{"compound": "rutile SnO2", "space_group": "P42/mnm", "system": "Ba on Sn's site, with the pure elements as reservoirs", "method": "r2SCAN with HSE06 band edges", "remark": "not checked against measurements", "defect formation energy E^f for a mid-gap Fermi level [eV]": 4.85, "favoured charge state with the Fermi energy at the middle of the band gap [e]": -1}
{"compound": "amorphous InGaZnO4 of low density (5.24 g/cm³)", "system": "O atom (bonded to 1 In and 2 Ga at 1.81 to 2.20 Å), defect-free, quenched sample 4", "method": "HSE06 on r2SCAN geometries", "remark": "such values missed their lab check; a learned potential made the glass", "¹⁷O C_Q [MHz]": 5.51}
{"compound": "alpha-quartz silica", "space_group": "P3₂21, #154", "system": "C_{Si}-N_{O}, charge 0, spin 1/2, about C1 symmetry, nucleus: O with 1 C at 1.39 Å and 1 Si at 1.64 Å, 2.26 Å from the atom with the most spin", "method": "HSE06", "principal component of A(¹⁷O) with the smallest absolute value [MHz]": -21.1, "principal component of A(¹⁷O) with the second-largest magnitude [MHz]": -21.3, "¹⁷O HFC principal value A_ii (greatest in magnitude) [MHz]": -50.7, "core-polarization contribution to the ¹⁷O isotropic hyperfine coupling constant [MHz]": 7.22}
{"compound": "the reaction Si2H6* → SiH3SiH2* + H* on Si-terminated tetragonal MoSi2(112)", "method": "rev-vdW-DF2", "d(Si–H) at the transition state for the bond being cleaved [Å]": 1.65, "rigid-slab imaginary frequency at the first-order saddle point, given as a positive number [cm^-1]": 253, "net Bader charge of the adsorbate at the transition state [e]": -0.12, "ZPE correction to the forward barrier [eV]": -0.08}
{"compound": "1T-hafnium disulfide", "space_group": "P-3m1, #164", "system": "Sn_{S}", "method": "DD-RSH-CAM", "remark": "a further charge may be stable", "highest stable charge state [e]": 4}
{"compound": "SnO₂ (tetragonal, P42/mnm) with 2.08% Hf occupancy of the Sn site (5.7×10²⁰ cm⁻³)", "system": "neutral dopants on a regular lattice, r2SCAN cell of the dopant-free crystal, SOC off", "method": "r2SCAN", "remark": "not checked against measurements", "host-band free-carrier count per dopant": 0.00}
{"compound": "the reaction SiH3N(C(CH3)(NCH3))(CH3)* → Me-amd* + SiH3* on Co/Si-terminated CoSi(100)", "system": "Me-amd: N,N'-dimethylacetamidinate", "method": "optB88-vdW//rev-vdW-DF2", "remark": "the same calculation in rev-vdW-DF2 missed its lab check; it probably has a faster way to split; only an estimate, as no saddle converged", "E_a from the adsorbed reactant [eV]": 0.17, "transition-state energy referenced to the vapor-phase reactant [eV]": -2.48}
{"compound": "beta-Si3N4", "space_group": "P63/m", "system": "B on N's site, 2c (on the threefold axis) N site, neutral, B relaxed off the site, 1e20 defects/cm³, 300 K, relaxation-time approximation", "method": "HSE06 (partly with r2SCAN force constants) + T-matrix and Boltzmann transport", "remark": "the same calculation in r2SCAN missed its lab check; this method makes the pure crystal's conductivity far too high", "cut-off frequency below which phonon modes account for 50% of the lattice heat conduction [THz]": 3.9, "phonon mean-free-path threshold below which 50% of heat conduction occurs [nm]": 400}
{"compound": "PdSi", "space_group": "Pnma", "system": "Pd vacancy", "method": "r2SCAN", "relaxation volume in a 192-site supercell [Å3]": -6.8, "distance from the vacancy to the nearest Si atom [Å]": 2.26}
{"compound": "amorphous In-Ga-Zn-O (In:Ga:Zn = 1:3:6)", "system": "84 O atoms, defect-free, melt-quenched sample 2", "method": "r2SCAN with semicore states", "remark": "such values missed their lab check; a learned potential made the glass", "site-averaged absolute value of C_Q for ¹⁷O (all O sites) [MHz]": 3.25, "mean abs(C_Q) of ¹⁷O (31 sites, O–metal CN = 3) [MHz]": 4.54, "mean abs(C_Q) of ¹⁷O (52 sites, O–metal CN = 4) [MHz]": 2.49}
{"compound": "hexagonal La2O3", "space_group": "P-3m1", "system": "vanadium (V, which isn't a vacancy) on La's site, in its lowest form at each charge", "method": "DD-r2SCAN", "remark": "the supercell may bias an open shell's anisotropy; not checked against measurements", "lowest eigenvalue of the elastic dipole tensor in charge state +1, with the Fermi level at the VBM (positive for lattice expansion) [eV]": -8.8, "median eigenvalue of P_ij for q = +1 and E_F = E_v (positive = lattice expansion) [eV]": -7.9, "largest elastic dipole eigenvalue at charge +1, Fermi energy at the valence-band maximum (positive if the lattice expands) [eV]": 3.1}
{"compound": "C on O's site with added F near the interface of amorphous Al2O3 on amorphous InGaZnO4", "system": "2.8 Å into the amorphous InGaZnO4 from interface 1", "method": "r2SCAN", "remark": "one site in one model; shallow levels aren't counted; includes a wider rearrangement of the stack", "lowest-formation-energy charge state with the Fermi level at the valence band edge of amorphous InGaZnO₄ [e]": 4, "equilibrium defect charge in the n-type limit, E_F = E_C of amorphous InGaZnO₄ [e]": 3}
{"compound": "gaseous MoI", "system": "name: molybdenum monoiodide", "method": "ωB97M-V//ωB97X-D3(BJ)", "proportion of Mo 5s character in the extra electron's orbital in the optimised anion structure [%]": 50, "proportion of Mo 4d character in the extra electron's orbital in the optimised anion structure [%]": 16, "proportion of I 5p character in the extra electron's orbital in the optimised anion structure [%]": 15, "fraction of the excess-electron orbital not spanned by the occupied free-atom shells at the anion equilibrium geometry [%]": 16, "rms radius of the added electron's orbital at the anion equilibrium geometry [Å]": 2.5}
{"compound": "electron-induced heterolytic cleavage PH₂(NCO) → PH(NCO)⁺ + H⁻ in the gas phase", "method": "CCSD(T)//ωB97X-D3(BJ)", "remark": "not checked against measurements", "thermodynamic energy threshold E_thr at 0 K [eV]": 11.03}
{"compound": "bare TiN(100)", "system": "(benzene)(1,3-cyclohexadiene)ruthenium adsorbed on a full inhibitor layer of butanethiol (bound by BuSH → C4H9S* + ½ H2; 5.6 per nm²), less one molecule per cell,, 1.78 nm² cell", "method": "optB88-vdW//r2SCAN+rVV10", "remark": "not checked against measurements; the reference layer relaxed to a lower form", "E_ads of the molecule (negative = bound) [eV]": -0.81}
{"compound": "gas-phase reaction HfCp(OH)3 → HfCp(OH)2 + OH", "method": "r2SCAN-D4//PBE0-D3(BJ)", "remark": "not checked against measurements", "bond dissociation enthalpy, ΔH_298 [kJ/mol]": 502.9}
{"compound": "aqueous conversion of [Zn(C3H4N2)2(H2O)4]²⁺ (octahedral, singlet, ligand bound by 2 ring N, protonated at ring N ×2) to [Zn(C3H4N2)2(H2O)3]²⁺ (trigonal bipyramidal, singlet, ligand bound by 2 ring N, protonated at ring N ×2)", "system": "balanced by liquid water; ligand, in any protonation state: pyrazole", "method": "LC-ωPBE-D3(BJ)/SMD//B3LYP-D4 with no outer waters", "remark": "not checked against measurements", "ΔG° at 25 °C [kJ/mol]": -3.3}
{"compound": "the reaction Mo(N(CH3)2)* → Mo(CH3NCH2)* + H* on Mo(111)", "method": "r2SCAN+rVV10//rev-vdW-DF2", "remark": "this method puts whole depositions too far uphill", "reaction energy relative to isolated adsorbed species, without coadsorbate interactions [eV]": -0.10}
{"compound": "the gas-phase dissociative ionization e⁻ + Zr(OMe)4(NH3) → Zr(OMe)3(NH3)⁺ + OCH3 + 2 e⁻", "method": "PBE0-D3(BJ)//ωB97X-D3(BJ)", "remark": "not checked against measurements", "thermodynamic energy threshold E_thr at 0 K [eV]": 8.91}
{"compound": "gaseous BH3(OMe2)⁺", "system": "doublet, cation of: (dimethyl ether)trihydridoboron", "method": "ωB97X-D3(BJ)", "Hirshfeld charge of the boron atom [e]": 0.17, "minimum q_Hirshfeld among terminal H ligands of the central B atom [e]": -0.02, "max. Hirshfeld charge per terminal H on central B [e]": 0.09, "Hirshfeld charge on the dimethyl ether ligand [e]": 0.67, "B Hirshfeld spin population": 0.37, "lowest Hirshfeld spin population among terminal H ligands on the B center": 0.01}
{"compound": "the gas-phase dissociation MoI2⁻ → MoI⁻ + I", "method": "ωB97M-V//ωB97X-D3(BJ)", "remark": "not checked against measurements", "D(0 K) [eV]": 3.98}
{"compound": "NiAs-type nickel bismuthide", "space_group": "P6₃/mmc, #194", "system": "r2SCAN-relaxed structure", "method": "r2SCAN + Boltzmann transport with a constant relaxation time", "remark": "this method missed its lab check on Hall coefficients for a constant mean free path", "295 K ordinary Hall coeff. (low field, B along a, − for electrons, + for holes) [×10⁻¹⁰ m³/C]": -0.578, "low-field ordinary Hall coefficient R_H at 295 K for B ∥ c [×10⁻¹⁰ m³/C]": -1.52, "orientationally averaged weak-field ordinary Hall coefficient at 295 K [×10⁻¹⁰ m³/C]": -0.892}
{"compound": "AlH(CH₃)₂F* + IrF₅* → Ir(CH₃)F₅* + AlH(CH₃)F* step on the (110) surface of IrAl with mixed Al/Ir termination", "method": "optB88-vdW//rev-vdW-DF2", "remark": "the same calculation in rev-vdW-DF2 missed its lab check; a bond is so stretched that an adsorbate may be little more than its pieces; the barrier may be far too high, as the path may not begin at the reactant's lowest pose; only an estimate, as no saddle converged", "E_TS − E_IS, with the reactants adsorbed separately as the initial state [eV]": 2.06}
{"compound": "hfac ligand transfer from SiHOC(CF₃)(CHC(CF₃)(O))* to the Ir(111) surface to give SiH*", "system": "hfac: hexafluoroacetylacetonate", "method": "harmonic transition-state theory on optB88-vdW//rev-vdW-DF2", "remark": "the same calculation in rev-vdW-DF2 missed its lab check on barriers", "log10 k_f(200 °C) in s⁻¹": 6.7, "log10 k_f(300 °C) in s⁻¹": 7.9, "log10 k_f(400 °C) in s⁻¹": 8.8, "log10 of the reverse reaction rate per site in s⁻¹ at unit coverages and 300 °C": 10.5}